At the RPBE//rev-vdW-DF2 level, CCHCHCCHC adsorbed on Ni(111) (remark: the same calculation in rev-vdW-DF2 missed its lab check) shows a reaction energy of formation from gaseous CH4 and gaseous H2 of 9.20 eV.
At the r²SCAN with spin–orbit coupling + Boltzmann transport with a constant relaxation time level, intermetallic BaPt2Cd4 (space group #136) (r2SCAN structure) (remark: the same calculation in r2SCAN missed its lab check on Hall coefficients for a constant mean free path) shows an ordinary RH at 295 K (H ∥ a, low-field limit, negative if electron-like) of 1.56 ×10⁻¹⁰ m³/C, an ordinary Hall coefficient R0 in the low-field limit (T = 295 K, H ∥ c, negative for electrons) of 4.76 ×10⁻¹⁰ m³/C and an ordinary ⟨RH⟩ (295 K, B → 0, orientation average) of 2.63 ×10⁻¹⁰ m³/C.
According to HSE06, corundum (Al2O3) has an interatomic separation r(O-Al) for the 2 Al atoms closest to O of 1.85 Å, a harmonic oxygen–aluminum stretch constant for the 2 closest aluminum atoms of 6.4 eV/Å², a 3rd to 4th shortest O–Al interatomic distance of 1.97 Å and a spring constant for stretching between oxygen and the 3rd to 4th closest aluminum atoms of 1.4 eV/Å².
According to B3LYP-D4/C-PCM with 12 explicit outer waters, aqueous-phase [MnCl(H2O)5]2+ (octahedral, quintet) has a mean bond length ⟨Mn–Cl⟩ of 2.266 Å, a d_avg(Mn–OH₂) of 2.083 Å, a nHB donated to outer-shell waters of 9 and a total number of HBs accepted from the outer solvating waters of 2.
At the HISS level, vanadium at the Si position in beta-N4Si3 (net spin 1 μB at charge 0 and 2 μB at charge -1) (remark: this method missed its lab check) shows an acceptor ionization energy (-/0) of 2.81 eV and a (-/0) CTL below the CBM of 3.82 eV.
At the r²SCAN+rVV10 level, an inhibitor layer of 1,2,4-triazole (bound by triazole + OH* → C2H2N3* + H2O) on a-SiO2 slab with 4.1 surface OH per nm² (1.45 nm² cell, 0.7 molecules per nm²) (remark: one patch of a glass that a learned potential made; the slab has a lower form; this layer may not form) shows a top of the occupied states of the slab on the absolute (vacuum) energy scale of -8.13 eV and a slab CBM position on the absolute (vacuum) energy scale of -2.34 eV.
At the r²SCAN+rVV10 level, the reaction [C4H7O]* + Mo(cht)(CO)3 → [C4H7O]Mo(cht)(CO)2* + CO (Mo(cht)(CO)3 = tricarbonyl(cycloheptatriene)molybdenum) at a full inhibitor layer of butanal (bound by butanal → C4H7O* + ½ H2; 5.6 per nm²) on clean TiN(100) surface (1.78 nm² cell) (remark: not checked against measurements; a spectator ligand has slipped on or left its metal; its electronic state is in doubt) shows a ΔE‡ (from the adsorbed state) of 3.01 eV.
At the r²SCAN+rVV10//rev-vdW-DF2 level, the ALD surface step NH3* + F* → NH2* + HF* on the Al-terminated γ-TiAl(110) slab (remark: not checked against measurements; the slab's lower magnetic state isn't used) shows a ΔE of reaction with adsorbates at infinite separation of 1.16 eV.
According to rev-vdW-DF2, interstitial H inside the layer in free-standing monolayer 2H-MoTe2 (remark: not checked against measurements) has a binding energy of the free neutral atom to the sheet (positive if bound) of 1.66 eV.
At the LAK ΔSCF on r²SCAN geometries level, an O atom (neighbours Ga at 1.98 Å (which has 5 O), In at 2.18 Å (6 O), In at 2.24 Å (6 O), In at 2.45 Å (4 O); 3.63 Å from the defect) at an O vacancy holding one H (charge -1; as H on metal; the missing O was bonded to 3 In; nearest metals In at 1.7 Å, In at 1.9 Å, In at 2.4 Å, Ga at 3.4 Å and In at 3.4 Å) in amorphous oxide of In and Ga in the atomic ratio 1:1 (remark: not checked against measurements; a learned potential made the glass; metals trap two of the electrons, and in HSE06 such forms are almost never as stable as charge +1; without the cell's charged background, about 0.2 eV higher per unit of positive charge) shows an O 1s core-level shift (CLS) from the mean O binding energy in the pristine film of -0.44 eV.
At the r²SCAN+rVV10 level, a freestanding (111)-oriented HfO2 thin film 8 cation layers thick, cut from the ferroelectric orthorhombic Pca2_1 phase (polar axis c, with 1 × (OH⁻ added on the positive face and H⁺ added on the negative face) per 45 Å² cell) (remark: not checked against measurements) shows an average cation Bader charge in cation layer 1 (counted from the positive polar surface) of 2.65 e, an average cation Bader charge in cation layer 2 (counted from the positive polar surface) of 2.66 e, an average cation Bader charge in cation layer 3 (counted from the positive polar surface) of 2.67 e, an average cation Bader charge in cation layer 4 (counted from the positive polar surface) of 2.66 e, an average cation Bader charge in cation layer 5 (counted from the positive polar surface) of 2.66 e and an average cation Bader charge in cation layer 6 (counted from the positive polar surface) of 2.66 e.
At the LAK on r²SCAN geometries level, an In atom (bonded to 7 O at 2.11 to 2.63 Å) in amorphous InGaZnO4 of low density (5.24 g/cm³) (defect-free, quenched sample 2) (remark: such values missed their lab check, which had only other elements; a learned potential made the glass) shows a ¹¹⁵In NMR quadrupolar coupling parameter C_Q of 179 MHz.
At the CCSD(T) with measured sublimation enthalpies and rev-vdW-DF2's formation energy of the solid level, the reaction Ni(tmeda)Cl2(g) + 2 SiH2I2(g) → NiSi(s) + tmeda(g) + SiCl2(g) + 2 H2(g) + 2 I2(g) (tmeda: tetramethylethylenediamine) shows a 298 K reaction enthalpy of 3.15 eV.
At the ωB97M-V without VV10//ωB97X-D3(BJ) level, gaseous Mo(NtBu)2(NH2)2 (name: diamidobis(tert-butylimido)molybdenum) (remark: not checked against measurements) shows an electronic contribution to the mean static polarizability of 27.4 Å³.
At the transition-state theory with Eckart tunneling on PW6B95-D3(BJ)//ωB97X-D3(BJ) level, NbBr5 + SiH2Cl2 → NbBr4Cl + SiH2BrCl (gas-phase ligand exchange) (remark: not checked against measurements) shows a log10 of the high-pressure-limit rate constant (cm³ molecule⁻¹ s⁻¹) at 100 °C of -24.1, a log10 of the high-pressure-limit rate constant (cm³ molecule⁻¹ s⁻¹) at 200 °C of -22.2, a log10 of the high-pressure-limit rate constant (cm³ molecule⁻¹ s⁻¹) at 300 °C of -21.0 and a log10 of the high-pressure-limit rate constant (cm³ molecule⁻¹ s⁻¹) at 400 °C of -20.0.
At the PBEsol level, CoSi2 (cobalt silicide) (space group #225) (fluorite-type structure, under a constant hydrostatic pressure of 8 GPa, in tension along [100], other stresses relaxed, stress and strain counted from the hydrostatic state) shows a true stress σ at a tensile strain of 1% of 1.53 GPa, a true stress σ at a tensile strain of 2.5% of 3.59 GPa, a true stress σ at a tensile strain of 5% of 6.66 GPa, a true stress σ at a tensile strain of 7.5% of 9.58 GPa, a true stress σ at a tensile strain of 10% of 12.4 GPa and a true stress σ at a tensile strain of 12.5% of 14.9 GPa.
At the ωB97M-V//PBE0-D3(BJ) level, the gas-phase reaction BiH2Me → BiH2 + Me (remark: not checked against measurements) shows a bond dissociation enthalpy, ΔH_298 of 202.8 kJ/mol, a Gibbs free energy change of the reaction at 298 K and 1 bar of 160 kJ/mol, a Gibbs free energy change of the reaction at 500 K and 1 bar of 131 kJ/mol and a Gibbs free energy change of the reaction at 700 K and 1 bar of 102 kJ/mol.
According to r²SCAN+rVV10, the reaction Si-N + HF → Si-F + H-N of one molecule with one Si-N bond in amorphous phase of Hf2Si2O5N2 (at one 1.7 Å bond picked as typical, with the attacked Si bonded to 2 O and 2 N, and the leaving N to 3 Si at angles of 122° and 123° to the bond, at the transition state) (remark: a learned potential made the glass; the attacked bond doesn't fully break; a higher saddle may lie on the way) has an imaginary frequency (rest of the glass fixed) of 192 cm⁻¹, a Si···N separation of the attacked centre and the leaving atom of 1.78 Å, a Si–F distance (attacked atom to the molecule's F) of 2.08 Å, a r(F_mol···H_transferred) of 1.36 Å and a d(N_leaving–H_transferred) of 1.15 Å.
At the rev-vdW-DF2 level, Al(Me-amd)(C2H5)/RhAl(110) (Al/Rh termination) (Me-amd: N,N'-dimethylacetamidinate) (remark: this method missed its lab check) shows an E_f (vs. Al(s), CH4(g), NH3(g), H2(g)) of 2.77 eV.
At the RPBE//rev-vdW-DF2 level, F loss from SiFI2* to give SiI2* and F* on the Si-terminated (10-11) facet of hexagonal-phase MoSi2 (remark: not checked against measurements; an adsorbate has partly split; the surface itself rearranges) shows a ΔE of reaction with adsorbates at infinite separation of -0.23 eV.
At the PBE0-D3(BJ)/SMD//B3LYP-D4 with no outer waters level, the aqueous equilibrium [Ni(H2O)6]²⁺ + C6H15NO3 ⇌ [Ni(C6H15NO3)(H2O)2]²⁺ + 4 H2O (ligand, in any protonation state: triethanolamine) (remark: the same calculation in ωB97M-V/SMD missed its lab check; the method's mean absolute error on like measurements is 8.8 log units) shows a log stability constant (log₁₀ K) at 25 °C of 11.4.
At the ωB97M-V//ωB97X-D3(BJ) level, the gas-phase dissociative electron attachment e⁻ + GaH2Me → GaH2⁻ + CH3 (remark: not checked against measurements) shows an Eth (thermochemical, 0 K) of 2.04 eV.
At the r²SCAN on HSE06 geometries level, a vacancy of C next to a vacancy of Si in 3C-SiC (space group F-43m) (3C polytype, charge 0, spin 1, about C3v symmetry, nucleus: Si with 4 C at 1.88 to 1.89 Å, 4.65 Å from the atom with the most spin, mean of 3 alike) (remark: the isotropic part lacks core polarization) shows an isotropic ²⁹Si hyperfine parameter A_iso of -1.80 MHz and an anisotropic ²⁹Si hyperfine constant b (A∥ = a + 2b) of -0.35 MHz.
At the transition-state theory on optB88-vdW//r²SCAN+rVV10 level, the reaction [CH3O3S]* + Ru(tmm)(CO)3 → [CH3O3S]Ru(tmm)(CO)2* + CO (Ru(tmm)(CO)3 = tricarbonyl(trimethylenemethane)ruthenium) at a full inhibitor layer of methanesulfonic acid (bound by MeSO3H → CH3SO3* + ½ H2; 5.7 per nm²) on bare Ru(0001) surface (1.57 nm² cell, gas at 10 Pa) (remark: not checked against measurements; a product has no bond to the surface, and might desorb; an unconfirmed saddle; with estimated vibrations) shows a log10 of the net rate per site in s⁻¹ at 150 °C, ignoring competing reactions of -13.1, a log10 of the net rate per site in s⁻¹ at 250 °C, ignoring competing reactions of -10.8 and a log10 of the net rate per site in s⁻¹ at 350 °C, ignoring competing reactions of -9.2.